Simulation summary

With r2SCAN+rVV10 with HSE06 band edges, we obtain for the F(S) defect in monoclinic Si2Se3S in Cm a N_unpaired (q = +1) of 0.00, a N_unpaired (q = 0) of 1 and a N_unpaired (q = -1) of 0.00. Calculations on a randomly substituted solid solution of ZnTe0.622Se0.378 in F-43m with r2SCAN+rVV10 yield an avg. NN spacing (Zn–Te) of 2.62 angstrom and an avg. NN spacing (Zn–Se) of 2.48 angstrom. Calculations on interstitial O in Ca3(PO4)2 in R-3m (in the growth that favours it most) with r2SCAN with HSE06 band edges (remark: further charges may be stable) yield an E_form at the VBM (q = +1) of 2.06 eV, an E_form at the VBM (q = 0) of 3.41 eV, an E_form at the VBM (q = -1) of 6.78 eV and an E_form at the VBM (q = -2) of 9.63 eV. Calculations on a randomly substituted solid solution of Ni1.5Co0.5GeO4 in Fd-3m with HSE06 hybrid DFT yield a calculated E_gap of 3.46 eV. With HSE06 hybrid DFT, we obtain for Ba on Hf's site next to Ti on Hf's site in monoclinic HfO2 in P21/c a μ_spin(q = -2) of 0 μB and a μ_spin(q = -3) of 1 μB. With HSE06 hybrid DFT, we obtain for the (001) surface of MgHgS2 in P-4m2 (ending in half a plane of Hg over S, from the bulk band edges) an IP of 6.54 eV. With r2SCAN meta-GGA, we obtain for Ga(Si)–Sb(Si) in zinc-blende SiGe (ordered alloy structure) an association energy for Ga(Si)^-1 + Sb(Si)^+1 → (Ga(Si)–Sb(Si))^0 (isolated defects minus complex) of 0.28 eV. Calculations on the v(Mg) defect in tetragonal MgSnN2 (magnesium tin nitride) in I-42d with r2SCAN with HSE06 band edges yield a N_unpaired (q = +3) of 1, a N_unpaired (q = +2) of 0.00, a N_unpaired (q = 0) of 0.00, a N_unpaired (q = -1) of 1 and a N_unpaired (q = -2) of 0.00. Calculations on the v(Ga)^0 defect in wurtz-stannite GaCd2AgS4 (Ga-rich limit) with r2SCAN meta-GGA yield a formation energy of the unrelaxed defect of 5.93 eV and a ΔM_net of 1 μB. With r2SCAN with HSE06 band edges, we obtain for Cl on O's site in Ca2Ti3O8 in C2/m (site 4i at 0.4 0 0.55, in the growth that favours it most) (remark: further charges may be stable) an E_form at the VBM (q = +1) of -2.68 eV. With r2SCAN meta-GGA, we obtain for the (001) facet of tetragonal Mn2LaSi2B in P4/mmm (La-terminated, with Si beneath) a work function of 2.65 eV. With r2SCAN meta-GGA, we obtain for v(O)–H(i) in MgO (magnesium oxide) (remark: the atom fills the vacancy) an association energy for v(O)^0 + H(i)^+1 → (v(O)–H(i))^+1 (isolated defects minus complex) of 4.23 eV. With r2SCAN meta-GGA, we obtain for the (201) facet of tetragonal InNi2Y2 in P4/mbm (Ni-terminated, with Y beneath) a surface energy of 1.19 J m-2. Calculations on the v(Ba) defect in orthorhombic BaSi6ON8 in Imm2 (at the chemical potential limit most favorable to the defect) with r2SCAN with HSE06 band edges yield a formation energy for EF in the middle of the band gap of 2.34 eV. Calculations on Cs vacancy in CsNa8B21O36 in I-4 with r2SCAN with HSE06 band edges (remark: further charges may be stable) yield a N_unpaired (q = 0) of 1 and a N_unpaired (q = -1) of 0.00. Calculations on the K(Ba) defect in tetragonal AlSr2BaO4F in I4/mcm with r2SCAN with HSE06 band edges (remark: further charges may be stable) yield a N_unpaired (q = 0) of 1 and a N_unpaired (q = -1) of 0.00.